Calculated properties

| formula | case | functional | remark | result |
|---|---|---|---|---|
| oxidative addition Ru(CO)$_3$(g) + HF(g) → RuHF(CO)$_3$(g) | - | r²SCAN-D4//ωB97X-D3(BJ) | the same calculation in ωB97M-V missed its lab check on activation energies | enthalpic barrier at 298 K from infinitely separated reactants along the singlet reaction path -32.7 kJ/mol |
| the gas-phase ligand exchange SiH2(CH3)(N(CH3)2) + SiH4 → SiH3N(CH3)2 + SiH3CH3 | - | CCSD(T)//ωB97X-D3(BJ) | not checked against measurements | enthalpic barrier at 298 K from infinitely separated reactants along the singlet reaction path 264.8 kJ/mol |
| ligand-exchange pathway from VCl4 + Si2H6 to VHCl3 + SiH3SiH2Cl in the gas phase | - | r²SCAN-D4//ωB97X-D3(BJ) | not checked against measurements | ΔH‡(298 K) relative to separated reactants on the doublet surface 99.7 kJ/mol |
| gas-phase ligand-exchange reaction InF$_3$ + SiH$_2$Cl$_2$ → InHF$_2$ + SiHCl$_2$F | - | PBE0-D3(BJ)//ωB97X-D3(BJ) | not checked against measurements | enthalpic barrier at 298 K from infinitely separated reactants along the singlet reaction path -13.0 kJ/mol |
| the gas-phase protolysis SiCl(CH3)2(NH2) + NH3 → SiCl(CH3)(NH2)2 + CH4 | - | PBE0-D3(BJ)//ωB97X-D3(BJ) | the same calculation in ωB97M-V missed its lab check on activation energies | enthalpic barrier at 298 K from infinitely separated reactants along the singlet reaction path 159.0 kJ/mol |
| gas-phase protolysis Pt(CH3O)(MeCp)(CH3)2 + CH3OH → Pt(CH3O)2(MeCp)(CH3) + CH4 | - | r²SCAN-D4//ωB97X-D3(BJ) | the same calculation in ωB97M-V missed its lab check on activation energies; part of the path wasn't followed, so the barrier may be higher | enthalpic barrier at 298 K from infinitely separated reactants along the singlet reaction path 128.7 kJ/mol |
| gas-phase ligand-exchange reaction MoF$_6$ + GeH$_4$ → MoHF$_5$ + GeH$_3$F | - | PBE0-D3(BJ)//ωB97X-D3(BJ) | not checked against measurements | enthalpic barrier at 298 K from infinitely separated reactants along the singlet reaction path 110.9 kJ/mol |
| MoF$_6$ + CH$_3$CH$_2$OH → Mo(CH$_3$CH$_2$O)F$_5$ + HF (gas-phase protonolysis) | - | CCSD(T)//ωB97X-D3(BJ) | the same calculation in ωB97M-V missed its lab check on activation energies; its basis overbinds saddles with such heavy atoms, so the barrier is probably too low | enthalpic barrier at 298 K from infinitely separated reactants along the singlet reaction path 32.4 kJ/mol |
| SiI$_3$OCH$_3$ + HI → SiI$_4$ + CH$_3$OH (gas-phase protonolysis) | - | ωB97M-V//ωB97X-D3(BJ) | this method missed its lab check on activation energies | enthalpic barrier at 298 K from infinitely separated reactants along the singlet reaction path 100.4 kJ/mol |
| gas-phase silylation Ni(CH2CHCH2)Cp + SiHCl3 → Ni(SiCl3)Cp + CH3CHCH2 | - | PBE0-D3(BJ)//ωB97X-D3(BJ) | not checked against measurements; part of the path wasn't followed, so the barrier may be higher | enthalpic barrier at 298 K from infinitely separated reactants along the singlet reaction path 44.8 kJ/mol |
| GeCl$_4$ + CH$_3$CH(CH$_3$)OH → GeCl$_3$OCH(CH$_3$)$_2$ + HCl (gas-phase protonolysis) | - | PW6B95-D3(BJ)//ωB97X-D3(BJ) | the same calculation in ωB97M-V missed its lab check on activation energies | enthalpic barrier at 298 K from infinitely separated reactants along the singlet reaction path 60.2 kJ/mol |
| the gas-phase abstraction Pt(CH3)2(CO)2 + O → Pt(CH2)(CH3)(CO)2 + OH | - | CCSD(T)//ωB97X-D3(BJ) | the same calculation in ωB97M-V missed its lab check on activation energies; its basis overbinds saddles with such heavy atoms, so the barrier is probably too low | activation enthalpy ΔH‡ at 298 K for the triplet pathway from isolated reactants 17.8 kJ/mol |
| Rh(NH$_2$)F$_5$ + NH$_3$ → Rh(NH$_2$)$_2$F$_4$ + HF (gas-phase protonolysis) | - | PW6B95-D3(BJ)//ωB97X-D3(BJ) | the same calculation in ωB97M-V missed its lab check on activation energies; spin-contaminated | ΔH‡(298 K) relative to separated reactants on the doublet surface -20.3 kJ/mol |
| WO(CH$_3$O)Cl$_3$ + CH$_3$OH → WO(CH$_3$O)$_2$Cl$_2$ + HCl (gas-phase protonolysis) | - | PBE0-D3(BJ)//ωB97X-D3(BJ) | the same calculation in ωB97M-V missed its lab check on activation energies | enthalpic barrier at 298 K from infinitely separated reactants along the singlet reaction path -12.3 kJ/mol |
| the gas-phase oxidative addition PtCl2(CO)2 + HBr → PtHBrCl2(CO)2 | - | PW6B95-D3(BJ)//ωB97X-D3(BJ) | the same calculation in ωB97M-V missed its lab check on activation energies | enthalpic barrier at 298 K from infinitely separated reactants along the singlet reaction path 165.3 kJ/mol |
| gas-phase ligand-exchange reaction GeH$_2$Cl$_2$ + SiH$_4$ → GeH$_3$Cl + SiH$_3$Cl | - | PBE0-D3(BJ)//ωB97X-D3(BJ) | not checked against measurements | enthalpic barrier at 298 K from infinitely separated reactants along the singlet reaction path 146.4 kJ/mol |
| gas-phase reaction of (η5-C5H5)In with N$_2$H$_4$ to form In(NH$_2$NH) and C5H6 | - | CCSD(T)//ωB97X-D3(BJ) | the same calculation in ωB97M-V missed its lab check on activation energies; the saddle lies below the separated products; its basis overbinds saddles with such heavy atoms, so the barrier is probably too low | enthalpic barrier at 298 K from infinitely separated reactants along the singlet reaction path 108.1 kJ/mol |
| the gas-phase abstraction Sc(acac)3 + OH → Sc(CH3C(O)CHC(CH2)O)(acac)2 + H2O | acac: acetylacetonate | r²SCAN-D4//ωB97X-D3(BJ) | the same calculation in ωB97M-V missed its lab check on activation energies | ΔH‡(298 K) relative to separated reactants on the doublet surface -44.3 kJ/mol |
| the gas-phase ligand exchange SiCl3CH3 + Al(CH3)3 → SiCl2(CH3)2 + Al(CH3)2Cl | - | ωB97M-V//ωB97X-D3(BJ) | not checked against measurements | enthalpic barrier at 298 K from infinitely separated reactants along the singlet reaction path 76.2 kJ/mol |
| Sn(CH$_3$)$_3$F + HF → Sn(CH$_3$)$_2$F$_2$ + CH$_4$ (gas-phase protonolysis) | - | PW6B95-D3(BJ)//ωB97X-D3(BJ) | the same calculation in ωB97M-V missed its lab check on activation energies | enthalpic barrier at 298 K from infinitely separated reactants along the singlet reaction path 68.6 kJ/mol |
| gas-phase ligand-exchange reaction MoF$_5$ + SiCl$_4$ → MoClF$_4$ + SiCl$_3$F | - | r²SCAN-D4//ωB97X-D3(BJ) | not checked against measurements | ΔH‡(298 K) relative to separated reactants on the doublet surface 25.3 kJ/mol |
| oxidative addition RhH(CO)$_3$(g) + SiHCl$_3$(g) → RhH$_2$(SiCl$_3$)(CO)$_3$(g) | - | ωB97M-V//ωB97X-D3(BJ) | this method missed its lab check on activation energies | enthalpic barrier at 298 K from infinitely separated reactants along the singlet reaction path -11.5 kJ/mol |
| the gas-phase ligand exchange Hf(N(CH3)2)4 + Si2H6 → HfH(N(CH3)2)3 + CH3N(CH3)SiH2SiH3 | - | PW6B95-D3(BJ)//ωB97X-D3(BJ) | not checked against measurements; the saddle lies below the separated products | enthalpic barrier at 298 K from infinitely separated reactants along the singlet reaction path 5.5 kJ/mol |
| reaction RuOF$_4$(g) + SiH$_2$Cl$_2$(g) → RuO(SiHCl$_2$)F$_3$(g) + HF(g) | - | r²SCAN-D4//ωB97X-D3(BJ) | not checked against measurements | enthalpic barrier at 298 K from infinitely separated reactants along the singlet reaction path 106.9 kJ/mol |
| SiF$_4$ + CH$_3$CH(CH$_3$)OH → SiF$_3$OCH(CH$_3$)$_2$ + HF (gas-phase protonolysis) | - | PW6B95-D3(BJ)//ωB97X-D3(BJ) | the same calculation in ωB97M-V missed its lab check on activation energies | enthalpic barrier at 298 K from infinitely separated reactants along the singlet reaction path 66.4 kJ/mol |
| SiF$_2$(NH$_2$)$_2$ + NH$_3$ → SiF(NH$_2$)$_3$ + HF (gas-phase protonolysis) | - | CCSD(T)//ωB97X-D3(BJ) | the same calculation in ωB97M-V missed its lab check on activation energies; the saddle lies below the separated products | enthalpic barrier at 298 K from infinitely separated reactants along the singlet reaction path 89.5 kJ/mol |
| the gas-phase protolysis Al(C2H5)2I + HI → Al(C2H5)I2 + C2H6 | - | CCSD(T)//ωB97X-D3(BJ) | the same calculation in ωB97M-V missed its lab check on activation energies; its basis overbinds saddles with such heavy atoms, so the barrier is probably too low | enthalpic barrier at 298 K from infinitely separated reactants along the singlet reaction path 5.3 kJ/mol |
| gas-phase reaction between Al(C$_2$H$_5$)$_3$ and NH$_2$ yielding Al(CH$_3$CH)(C$_2$H$_5$)$_2$ and NH$_3$ by abstraction | - | r²SCAN-D4//ωB97X-D3(BJ) | the same calculation in ωB97M-V missed its lab check on activation energies; the saddle lies below the separated products | ΔH‡(298 K) relative to separated reactants on the doublet surface -88.9 kJ/mol |
| gas-phase protolysis TaH3Cp2 + CH3SH → TaH2(CH3S)Cp2 + H2 | - | r²SCAN-D4//ωB97X-D3(BJ) | the same calculation in ωB97M-V missed its lab check on activation energies | enthalpic barrier at 298 K from infinitely separated reactants along the singlet reaction path 106.4 kJ/mol |
| gas-phase oxidative-addition pathway from RhCl(PF3) + HF to RhHClF(PF3) | - | PW6B95-D3(BJ)//ωB97X-D3(BJ) | the same calculation in ωB97M-V missed its lab check on activation energies | enthalpic barrier at 298 K from infinitely separated reactants along the singlet reaction path 27.6 kJ/mol |
| HfCl$_2$F$_2$ + HF → HfClF$_3$ + HCl (gas-phase protonolysis) | - | PW6B95-D3(BJ)//ωB97X-D3(BJ) | the same calculation in ωB97M-V missed its lab check on activation energies | enthalpic barrier at 298 K from infinitely separated reactants along the singlet reaction path -6.8 kJ/mol |
| the gas-phase silylation SnCl4 + Si2Cl6 → Sn(SiCl3)Cl3 + SiCl4 | - | PW6B95-D3(BJ)//ωB97X-D3(BJ) | not checked against measurements | enthalpic barrier at 298 K from infinitely separated reactants along the singlet reaction path 230.9 kJ/mol |